Computed values

MS-PBEl predicts that the trigonal Rh2Ru(11-20) surface (space group P-3m1) (thickness t = 6.7 Å) has a work function φ of 4.28 eV.